Computed values

PET-OMAD-S+D3(BJ) (machine-learned potential) predicts that triclinic H2AlCl5 [P1] has an energy of formation of -1.08 eV/atom.